compound, space group, method, formation energy per atom [eV per atom]
monoclinic Ru5PtAl6, "C2/m, monoclinic", MACE-MPA-0 (machine-learned potential), -0.78